## HfTiW2O8 (P1)
SCAN results
remark: doubtful: it includes the strain energy of another functional's geometry
E_form: -2.7 eV per atom

## (001)-oriented rock salt hafnium mononitride surface (Fm-3m), 8.9 Å thin film
DFT (LDA) results
average nearest-neighbour interatomic distance: 2.161 Å
distance between the top and bottom atomic planes of the slab: 6.764 Å
shortest interatomic distance: 2.087 Å

## Zn2SeS (P-4m2)
PBE+U results
remark: doubtful: it includes the strain energy of another functional's geometry
ΔH_mix relative to ZnSe (F-43m) and ZnS (F-43m): 9.635 meV per atom

## TiSSe (P63mc), ultrathin sheet, thickness of 2 layers
DFT (LDA) results
remark: doubtful
CBM depth below vacuum: 6.0 eV

## (001)-oriented theta-aluminium oxide surface, 16.4 Å thin film
r²SCAN+D4 results
remark: doubtful: it includes the strain energy of another functional's geometry
surface energy per unit area: 1.9 J/m²
expt.: Al2O3 (phase not stated): mean surface energy 0.905 J/m² (polycrystal)

## ordered Ga0.5Al0.5As (Pmn21)
DFT-PBEsol results
cell length a: 4.013 Å
b: 8.030 Å
c-axis lattice parameter: 5.663 Å
D_calc: 4.487 g/cm3
average nearest-neighbour interatomic distance: 2.453 Å
shortest interatomic distance: 2.451 Å

## HfTi2 (C2/m), (110) surface, 5.7 Å film
DFT (LDA) results
near-Fermi-level density of states (DOS, window half-width ≈ 0.2 eV): 1.231 states/eV per atom

## Rb4PtPdC4 (P-3m1), (11-20) surface, 5.3 Å film
PBE0@PBE results
computed energy gap: 2.1 eV

## YBiSSe2 (R3m)
optB86b-vdW results
computed energy gap: 1.2 eV

## (10-10)-oriented Ga3ScAl2N6 surface (P31m), 9.8 Å thin film
DFT-PBEsol results
CBM depth below vacuum: 3.8 eV

## CdZnCl2Br2 (Cm)
r²SCAN+D3(BJ) results
E_form: -1.3 eV per atom

## HfSSe (Cm), ultrathin sheet, layer number N = 1
HSE06@PBE results
computed lowest direct bandgap: 1.709 eV

## Ta3Nb (Fm-3m)
DFT (LDA) results
near-Fermi-level density of states (DOS, window half-width ≈ 0.4 eV): 1.284 states/eV per atom

## ordered TiGe0.75Si1.25 (C2), neutral antisite titanium on the germanium sublattice (Ti_Ge) (site 3 of 3), 36-atom supercell, elemental reference states
DFT (LDA) results
remark: doubtful: it includes the strain energy of another functional's geometry
E_f: 0.4 eV

## HfWO5 (Pmma), molybdenum incorporated on the tungsten sublattice (Mo_W), 1-in-4 replacement
DFT-PBEsol results
cell length a: 7.358 Å
b: 3.821 Å
c-axis lattice parameter: 6.201 Å
mean dopant-site bond length (CN = 6): 1.899 Å
relative change in volume per atom: -0.278 %

## WN2 (tungsten dinitride) (P-6m2), (11-20) face, 4.3 Å thin film
DFT-r2SCAN results
surface energy per unit area: 3.7 J/m²

## InLiO (P4/mmm)
DFT-PBE results
E_form: -1.1 eV per atom

## AlVO4 (aluminum orthovanadate) (I-4m2), (100) face, 7.4 Å thin film
DFT-HSE06 results
computed lowest direct bandgap: 2.916 eV

## (001)-oriented PtCu4 surface (Immm), 19.7 Å thin film
DFT (LDA) results
remark: doubtful: it includes the strain energy of another functional's geometry
surface energy per unit area: 2.6 J/m²

## MgZnTe2 (R3m), (11-20) surface, 6.6 Å film
HSE06@PBE results
CBM depth below vacuum: 3.3 eV

## (110)-oriented PtPdGeSi surface (Pmc21), 9.3 Å thin film
DFT-r2SCAN results
near-Fermi-level density of states (DOS, window half-width ≈ 0.2 eV): 0.333 states/eV per atom

## ordered InAs0.8Sb0.2 (I-4m2)
DFT-PBEsol results
E_form: -0.2 eV per atom

## Td-tungsten telluride, ultrathin sheet, thickness of 2 layers
PBE+D3(BJ) results
remark: doubtful
near-Fermi-level density of states (DOS, window half-width ≈ 0.2 eV): 0.184 states/eV per atom

## Ru2PtNi (C2/m), (010) surface, 8.1 Å film
PW91 results
remark: doubtful: it includes the strain energy of another functional's geometry
surface energy per unit area: 2.4 J/m²